According to r2SCAN, Co4NiAl3 (#65) (remark: doubtful: it includes the strain energy of another functional's geometry) has a ΔE_mix vs. Cmmm Co5Al3 and Cmmm Ni5Al3 of 64.00 meV atom⁻¹.
According to SOGGA11, Co2Ni3Al3 (#38) (remark: doubtful: it includes the strain energy of another functional's geometry) has a ΔE_mix vs. Cmmm Co5Al3 and Cmmm Ni5Al3 of 24.35 meV atom⁻¹.